Relaxed structures from a DFT study of interstitial Ni at the As core of the Lomer edge dislocation in GaAs (F-43m)

They can include metastable forms and reference structures, such as a clean host or a free molecule. Learned potentials proposed many of the starting structures, and made any amorphous part.

The defect in the dipole's cell (As280Ga280Ni), relaxed in r2SCAN:
561
Lattice="19.9079 -20.1493 -2.0116 19.9108 20.1493 1.9971 0 0 16.0337" pbc="T T T"
Ga 19.958 -17.999 -0.008
As 22.05 -16.562 -0.008
As 18.089 -16.498 -0.004
Ga 24.43 -12.284 -0.009
Ga 20.44 -12.247 -0.007
Ga 16.544 -12.141 -0.005
Ga 12.63 -11.979 -0.005
As 26.508 -10.886 -0.01
As 18.531 -10.754 -0.006
As 22.452 -10.811 -0.009
As 10.615 -10.674 -0.004
As 14.637 -10.678 -0.006
Ga 8.634 -6.676 -0.003
Ga 12.597 -6.675 -0.005
Ga 16.495 -6.565 -0.006
Ga 20.362 -6.477 -0.008
Ga 24.369 -6.472 -0.01
Ga 28.458 -6.382 -0.011
Ga 32.546 -6.406 -0.012
As 10.615 -5.361 -0.004
As 6.73 -5.223 -0.003
As 14.502 -5.224 -0.005
As 34.687 -5.067 -0.011
As 18.351 -5.037 -0.007
As 22.311 -5.028 -0.008
As 26.344 -4.979 -0.01
As 30.505 -4.858 -0.011
Ni 33.73 -2.895 -0.009
Ga 9.4 -1.237 -0.004
Ga 11.834 -1.238 -0.004
Ga 5.558 -0.821 -0.002
Ga 15.676 -0.821 -0.007
Ga 1.549 -0.735 -0.001
Ga 19.687 -0.742 -0.008
Ga 23.721 -0.699 -0.009
Ga 37.328 -0.696 -0.014
Ga 27.804 -0.624 -0.01
Ga 33.274 -0.555 -0.014
As 19.569 -19.394 2
Ga 18.297 -15.088 2.002
Ga 22.26 -15.139 1.997
As 20.332 -13.668 1.998
As 24.347 -13.737 1.995
As 16.477 -13.517 2
Ga 18.527 -9.36 1.998
Ga 22.451 -9.367 1.996
Ga 26.494 -9.397 1.994
Ga 30.513 -9.412 1.997
Ga 10.615 -9.332 2
Ga 14.625 -9.333 1.999
As 8.606 -8.017 2.001
As 12.623 -8.016 1.999
As 16.576 -7.933 1.999
As 20.467 -7.9 1.997
As 24.459 -7.931 1.995
As 28.502 -7.881 1.994
Ga 10.617 -4.029 2
Ga 6.849 -3.863 2.001
Ga 14.386 -3.863 1.999
Ga 18.156 -3.625 1.997
Ga 22.12 -3.597 1.995
Ga 26.199 -3.523 1.994
Ga 34.872 -3.512 2.021
Ga 30.476 -3.365 1.999
As 8.793 -2.511 2
As 12.44 -2.512 2
As 5.127 -2.212 2.003
As 16.108 -2.213 1.998
As 20.042 -2.147 1.997
As 24.045 -2.118 1.995
As 37.019 -2.103 2.005
As 28.191 -2.026 1.995
As 32.725 -2.024 2.002
Ga 8.186 1.911 2.002
Ga 13.05 1.911 1.999
Ga 4.059 2.101 2.004
Ga 17.178 2.099 1.997
Ga 21.19 2.146 1.996
Ga 25.128 2.206 1.996
Ga 35.945 2.23 1.991
Ga 28.797 2.675 1.992
Ga 32.265 2.683 2
As 10.617 3.108 2
As 6.243 3.469 2.002
As 14.992 3.468 1.999
As 19.096 3.584 1.997
As 23.067 3.637 1.997
As 26.774 3.928 1.994
As 34.285 3.938 1.995
As 30.527 4.276 1.994
Ga 8.597 7.715 2.001
Ga 12.63 7.717 2
Ga 16.711 7.865 1.998
Ga 20.704 7.898 1.997
Ga 24.598 8.006 1.995
Ga 28.511 8.169 1.994
As 10.611 9.238 2
As 14.629 9.264 1.999
As 18.69 9.335 1.998
As 22.611 9.394 1.995
As 26.504 9.469 1.995
Ga 24.648 13.584 1.995
Ga 16.826 13.671 1.999
Ga 20.783 13.673 1.997
As 18.845 15.142 1.998
As 22.793 15.113 1.996
Ga 19.956 -17.997 4.005
As 22.048 -16.562 4.001
As 18.076 -16.51 4.001
Ga 24.43 -12.284 3.999
Ga 20.44 -12.247 4.002
Ga 16.544 -12.14 4.004
Ga 12.629 -11.979 4.004
As 26.508 -10.886 3.999
As 18.53 -10.753 4.003
As 22.452 -10.811 4
As 10.614 -10.674 4.005
As 14.636 -10.678 4.003
Ga 8.633 -6.675 4.005
Ga 12.597 -6.674 4.003
Ga 16.495 -6.564 4.003
Ga 20.364 -6.476 4
Ga 24.371 -6.471 3.999
Ga 28.456 -6.387 4.001
Ga 32.564 -6.378 3.989
As 10.614 -5.361 4.004
As 6.728 -5.223 4.005
As 14.502 -5.224 4.004
As 18.352 -5.037 4.001
As 22.313 -5.028 4
As 26.347 -4.978 3.998
As 34.684 -4.972 3.994
As 30.504 -4.864 3.999
Ga 9.4 -1.237 4.005
Ga 11.834 -1.238 4.005
Ga 5.558 -0.821 4.008
Ga 15.677 -0.821 4.002
Ga 1.55 -0.738 4.01
Ga 19.688 -0.742 4.001
Ga 23.723 -0.699 4
Ga 37.349 -0.687 4.003
Ga 27.809 -0.621 3.999
Ga 33.267 -0.625 3.994
As 7.753 0.531 4.006
As 13.481 0.53 4.003
As 3.684 0.697 4.009
As 17.553 0.696 4.001
As 21.583 0.745 4.001
As 25.617 0.817 4.001
As 35.449 0.823 3.986
As 29.286 1.336 3.996
As 31.776 1.331 3.994
Ga 10.616 4.633 4.005
Ga 6.403 4.91 4.007
Ga 14.83 4.91 4.003
Ga 18.884 5.008 4.002
Ga 22.851 5.053 4.001
Ga 26.681 5.302 3.998
Ga 34.373 5.309 3.998
Ga 30.526 5.576 3.998
As 8.581 6.212 4.006
As 12.651 6.213 4.004
As 16.794 6.412 4.003
As 20.813 6.476 4.001
As 24.666 6.628 3.999
As 28.516 6.835 3.999
As 32.534 6.837 3.997
Ga 14.638 10.754 4.002
Ga 18.69 10.778 4.004
Ga 22.613 10.788 4
Ga 26.516 10.815 3.999
As 16.68 12.218 4.005
As 20.672 12.249 4.001
As 24.565 12.216 3.999
As 12.615 12.259 4.009
Ga 22.991 16.526 4.001
Ga 19.032 16.565 4.012
As 21.109 18.008 4.002
As 19.557 -19.401 6.005
Ga 18.291 -15.094 6.005
Ga 22.26 -15.138 6.004
As 20.328 -13.672 6.005
As 24.347 -13.737 6.003
As 16.475 -13.519 6.007
Ga 18.528 -9.359 6.006
Ga 22.452 -9.366 6.004
Ga 26.496 -9.398 6.004
Ga 30.522 -9.402 6.001
Ga 10.614 -9.331 6.008
Ga 14.625 -9.332 6.007
As 8.606 -8.016 6.01
As 12.622 -8.016 6.008
As 16.576 -7.933 6.007
As 20.468 -7.899 6.005
As 24.461 -7.93 6.003
As 28.505 -7.881 6.004
Ga 10.615 -4.029 6.009
Ga 6.846 -3.863 6.009
Ga 14.386 -3.863 6.008
Ga 18.158 -3.625 6.005
Ga 22.127 -3.597 6.004
Ga 26.216 -3.522 6.002
Ga 34.829 -3.517 6.002
Ga 30.517 -3.365 5.999
As 8.792 -2.511 6.008
As 12.44 -2.513 6.009
As 5.122 -2.213 6.011
As 16.109 -2.213 6.006
As 20.046 -2.148 6.005
As 24.055 -2.118 6.004
As 36.995 -2.114 5.999
As 28.218 -2.025 6.002
As 32.826 -2.026 5.997
Ga 8.184 1.911 6.011
Ga 13.05 1.91 6.007
Ga 4.057 2.1 6.013
Ga 17.178 2.099 6.005
Ga 21.19 2.146 6.005
Ga 25.127 2.205 6.005
Ga 35.925 2.208 6.001
Ga 28.794 2.676 6
Ga 32.26 2.675 5.997
As 10.617 3.107 6.009
As 6.242 3.468 6.011
As 14.992 3.468 6.007
As 19.096 3.584 6.006
As 23.067 3.637 6.005
As 26.771 3.929 6.002
As 34.281 3.931 6
As 30.527 4.273 6
Ga 8.597 7.715 6.011
Ga 12.632 7.718 6.008
Ga 16.71 7.866 6.007
Ga 20.704 7.898 6.006
Ga 24.598 8.006 6.003
Ga 28.511 8.169 6.003
As 10.612 9.237 6.013
As 14.63 9.266 6.008
As 18.69 9.335 6.009
As 22.611 9.394 6.004
As 26.504 9.469 6.004
Ga 24.646 13.585 6.003
Ga 16.764 13.687 6.003
Ga 20.776 13.673 6.006
As 18.827 15.124 6.007
As 22.788 15.112 6.005
Ga 19.956 -17.997 8.006
As 22.048 -16.562 8.007
As 18.076 -16.51 8.009
Ga 24.43 -12.285 8.008
Ga 20.44 -12.247 8.007
Ga 16.544 -12.14 8.009
Ga 12.629 -11.979 8.011
As 26.508 -10.888 8.007
As 18.53 -10.754 8.01
As 22.452 -10.812 8.007
As 10.614 -10.674 8.012
As 14.636 -10.678 8.01
Ga 8.633 -6.675 8.014
Ga 12.597 -6.674 8.012
Ga 16.496 -6.564 8.011
Ga 20.365 -6.476 8.009
Ga 24.375 -6.47 8.007
Ga 28.464 -6.381 8.006
Ga 32.58 -6.376 8.005
As 10.614 -5.361 8.013
As 6.728 -5.224 8.014
As 14.503 -5.224 8.012
As 18.353 -5.037 8.01
As 22.316 -5.028 8.008
As 26.353 -4.977 8.007
As 34.695 -4.975 8.005
As 30.522 -4.855 8.006
Ga 9.399 -1.237 8.013
Ga 11.833 -1.238 8.013
Ga 5.554 -0.822 8.015
Ga 15.677 -0.822 8.01
Ga 1.542 -0.74 8.016
Ga 19.69 -0.743 8.009
Ga 23.725 -0.699 8.008
Ga 37.326 -0.696 8.003
Ga 27.817 -0.623 8.007
Ga 33.229 -0.624 8.005
As 7.751 0.53 8.014
As 13.481 0.53 8.011
As 3.679 0.696 8.016
As 17.553 0.695 8.009
As 21.584 0.745 8.009
As 25.621 0.815 8.008
As 35.429 0.817 8.003
As 29.282 1.341 8.006
As 31.77 1.343 8.005
Ga 10.617 4.633 8.013
Ga 6.402 4.91 8.015
Ga 14.831 4.91 8.011
Ga 18.884 5.008 8.01
Ga 22.85 5.053 8.009
Ga 26.681 5.302 8.007
Ga 34.372 5.304 8.004
Ga 30.527 5.572 8.006
As 8.581 6.212 8.015
As 12.652 6.214 8.013
As 16.794 6.413 8.012
As 20.813 6.476 8.01
As 24.666 6.628 8.007
As 28.518 6.833 8.007
As 32.535 6.835 8.005
Ga 14.641 10.759 8.01
Ga 18.687 10.785 8.01
Ga 22.613 10.788 8.008
Ga 26.515 10.816 8.007
As 16.677 12.224 8.009
As 20.672 12.25 8.01
As 24.564 12.216 8.008
As 12.628 12.277 8.01
Ga 22.984 16.525 8.009
Ga 19.014 16.556 8.012
As 21.096 18.003 8.009
As 19.569 -19.394 10.01
Ga 18.297 -15.088 10.008
Ga 22.259 -15.14 10.012
As 20.332 -13.669 10.011
As 24.346 -13.738 10.012
As 16.477 -13.517 10.013
Ga 18.528 -9.36 10.014
Ga 22.452 -9.367 10.011
Ga 26.496 -9.398 10.009
Ga 30.522 -9.402 10.01
Ga 10.615 -9.332 10.017
Ga 14.625 -9.333 10.015
As 8.606 -8.017 10.018
As 12.623 -8.016 10.016
As 16.576 -7.933 10.015
As 20.468 -7.9 10.013
As 24.461 -7.931 10.011
As 28.505 -7.881 10.008
Ga 10.616 -4.029 10.017
Ga 6.846 -3.863 10.018
Ga 14.386 -3.863 10.016
Ga 18.158 -3.625 10.014
Ga 22.127 -3.597 10.012
Ga 26.216 -3.522 10.011
Ga 34.829 -3.517 10.008
Ga 30.517 -3.365 10.013
As 8.792 -2.511 10.017
As 12.44 -2.513 10.017
As 5.122 -2.213 10.02
As 16.109 -2.213 10.014
As 20.046 -2.148 10.014
As 24.055 -2.118 10.012
As 36.994 -2.114 10.007
As 28.218 -2.025 10.012
As 32.826 -2.026 10.012
Ga 8.184 1.91 10.018
Ga 13.05 1.91 10.015
Ga 4.056 2.099 10.019
Ga 17.178 2.099 10.013
Ga 21.19 2.146 10.013
Ga 25.128 2.205 10.012
Ga 35.925 2.208 10.004
Ga 28.794 2.676 10.013
Ga 32.26 2.675 10.013
As 10.617 3.107 10.017
As 6.241 3.467 10.018
As 14.992 3.468 10.015
As 19.096 3.584 10.014
As 23.067 3.636 10.013
As 26.771 3.929 10.012
As 34.281 3.931 10.009
As 30.527 4.273 10.011
Ga 8.599 7.718 10.018
Ga 12.634 7.72 10.016
Ga 16.709 7.868 10.015
Ga 20.702 7.901 10.013
Ga 24.598 8.005 10.012
Ga 28.511 8.169 10.01
As 10.616 9.243 10.017
As 14.63 9.269 10.016
As 18.688 9.339 10.015
As 22.611 9.394 10.012
As 26.504 9.469 10.011
Ga 24.645 13.585 10.012
Ga 16.766 13.682 10.016
Ga 20.775 13.674 10.014
As 18.825 15.123 10.014
As 22.788 15.112 10.013
Ga 19.958 -17.999 12.019
As 22.049 -16.563 12.017
As 18.089 -16.498 12.014
Ga 24.43 -12.284 12.015
Ga 20.44 -12.247 12.016
Ga 16.544 -12.141 12.018
Ga 12.63 -11.979 12.02
As 26.508 -10.886 12.014
As 18.531 -10.754 12.018
As 22.452 -10.812 12.015
As 10.614 -10.674 12.021
As 14.637 -10.678 12.019
Ga 8.633 -6.675 12.022
Ga 12.597 -6.675 12.02
Ga 16.495 -6.565 12.019
Ga 20.363 -6.476 12.017
Ga 24.371 -6.471 12.015
Ga 28.456 -6.387 12.011
Ga 32.565 -6.378 12.021
As 10.615 -5.361 12.021
As 6.728 -5.224 12.022
As 14.502 -5.224 12.02
As 18.352 -5.037 12.018
As 22.313 -5.028 12.017
As 26.347 -4.978 12.015
As 34.685 -4.972 12.015
As 30.504 -4.864 12.013
Ga 9.4 -1.237 12.021
Ga 11.834 -1.238 12.021
Ga 5.558 -0.821 12.023
Ga 15.677 -0.822 12.019
Ga 1.55 -0.738 12.022
Ga 19.688 -0.742 12.017
Ga 23.723 -0.699 12.016
Ga 37.348 -0.687 12.003
Ga 27.809 -0.621 12.014
Ga 33.266 -0.623 12.014
As 7.753 0.53 12.023
As 13.481 0.53 12.019
As 3.683 0.697 12.024
As 17.553 0.695 12.018
As 21.583 0.745 12.017
As 25.618 0.817 12.016
As 35.449 0.824 12.019
As 29.286 1.336 12.016
As 31.776 1.332 12.016
Ga 10.617 4.633 12.021
Ga 6.403 4.91 12.022
Ga 14.831 4.91 12.019
Ga 18.884 5.008 12.018
Ga 22.851 5.053 12.017
Ga 26.681 5.302 12.016
Ga 34.373 5.309 12.01
Ga 30.526 5.576 12.014
As 8.581 6.212 12.02
As 12.652 6.214 12.02
As 16.794 6.413 12.019
As 20.813 6.476 12.017
As 24.666 6.628 12.016
As 28.516 6.835 12.014
As 32.534 6.837 12.012
Ga 14.641 10.759 12.021
Ga 18.687 10.784 12.02
Ga 22.613 10.788 12.017
Ga 26.516 10.815 12.016
As 16.677 12.224 12.022
As 20.672 12.25 12.018
As 24.565 12.216 12.016
As 12.628 12.277 12.023
Ga 22.984 16.525 12.017
Ga 19.014 16.556 12.018
As 21.096 18.003 12.018
As 19.561 -19.401 14.022
Ga 18.298 -15.086 14.022
Ga 22.261 -15.139 14.021
As 20.333 -13.668 14.021
As 24.348 -13.737 14.02
As 16.477 -13.517 14.023
Ga 18.528 -9.361 14.023
Ga 22.451 -9.367 14.02
Ga 26.494 -9.397 14.019
Ga 30.513 -9.412 14.014
Ga 10.615 -9.332 14.025
Ga 14.625 -9.333 14.023
As 8.606 -8.017 14.026
As 12.623 -8.016 14.024
As 16.576 -7.933 14.023
As 20.467 -7.9 14.021
As 24.459 -7.931 14.019
As 28.502 -7.881 14.018
Ga 10.616 -4.029 14.025
Ga 6.849 -3.863 14.026
Ga 14.386 -3.863 14.024
Ga 18.156 -3.625 14.022
Ga 22.12 -3.597 14.021
Ga 26.199 -3.523 14.019
Ga 34.871 -3.512 13.99
Ga 30.476 -3.366 14.013
As 8.793 -2.511 14.025
As 12.44 -2.513 14.025
As 5.127 -2.212 14.028
As 16.108 -2.213 14.023
As 20.042 -2.148 14.022
As 24.045 -2.118 14.021
As 37.019 -2.103 14.002
As 28.192 -2.026 14.018
As 32.726 -2.025 14.007
Ga 8.186 1.911 14.027
Ga 13.05 1.91 14.023
Ga 4.059 2.1 14.028
Ga 17.178 2.099 14.022
Ga 21.19 2.146 14.021
Ga 25.127 2.206 14.021
Ga 35.945 2.23 14.014
Ga 28.797 2.675 14.02
Ga 32.265 2.683 14.011
As 10.617 3.107 14.025
As 6.243 3.468 14.027
As 14.992 3.468 14.023
As 19.096 3.585 14.022
As 23.067 3.637 14.021
As 26.774 3.928 14.02
As 34.285 3.938 14.014
As 30.527 4.276 14.017
Ga 8.597 7.715 14.024
Ga 12.633 7.718 14.024
Ga 16.71 7.866 14.023
Ga 20.704 7.898 14.021
Ga 24.598 8.006 14.02
Ga 28.511 8.169 14.019
As 10.612 9.237 14.022
As 14.63 9.266 14.024
As 18.69 9.335 14.021
As 22.611 9.395 14.021
As 26.504 9.469 14.02
Ga 24.646 13.585 14.02
Ga 16.764 13.687 14.028
Ga 20.776 13.673 14.022
As 18.827 15.124 14.022
As 22.788 15.112 14.022
As 7.753 0.531 16.031
As 13.481 0.531 16.028
As 3.684 0.698 16.033
As 17.552 0.696 16.026
As 21.582 0.745 16.025
As 25.616 0.818 16.025
As 35.467 0.857 16.019
As 29.285 1.332 16.023
As 31.776 1.358 16.022
Ga 10.616 4.633 16.029
Ga 6.403 4.91 16.031
Ga 14.831 4.91 16.028
Ga 18.884 5.008 16.026
Ga 22.851 5.053 16.026
Ga 26.682 5.302 16.024
Ga 34.373 5.308 16.021
Ga 30.528 5.575 16.022
As 8.581 6.212 16.03
As 12.651 6.213 16.029
As 16.794 6.412 16.027
As 20.814 6.476 16.026
As 24.667 6.628 16.024
As 28.517 6.834 16.023
As 32.535 6.837 16.021
Ga 14.638 10.754 16.03
Ga 18.69 10.778 16.025
Ga 22.613 10.789 16.025
Ga 26.516 10.815 16.024
As 16.68 12.218 16.026
As 20.672 12.249 16.026
As 24.565 12.216 16.024
As 12.615 12.259 16.024
Ga 22.991 16.525 16.025
Ga 19.031 16.564 16.017
As 21.108 18.008 16.025
